Crystal	Space group	Case	Functional	Remark	Density of states N(E) averaged over approximately E_F ± 0.4 eV [states/eV per atom]
Hf2CN	P4/mmm	-	GGA-PBEsol	doubtful	0.231
TiPtSe2Te2	-	Bi substitutional on Te (Bi_Te) (next to 3 Ti) in a sheet, 1 in 8	GGA-PBEsol	-	0.406
Sn2GeSi	P3m1	-	r2SCAN meta-GGA	-	0.106
ζ-Fe2N-type tungsten hemicarbide	-	neutral C vacancy (V_C), 24-atom cell	GGA-PBEsol	-	0.480
Ti2MoNi	Fm-3m	-	DFT-LDA	-	0.654
ordered Ga0.5Al0.5P0.5Sb0.5	R3m	Ge substitutional on Al (Ge_Al), 1 in 7	GGA-PBE	doubtful	0.135
ReMoO6	P4mm	V substituting for Mo, 1 in 4	GGA-PBEsol	-	0.158
niobium monophosphide (NbP)	P-6m2	neutral P vacancy (V_P), 36-atom cell	WC	doubtful: the average over energy may be far from the value at the Fermi level itself, and can even change the other way	0.365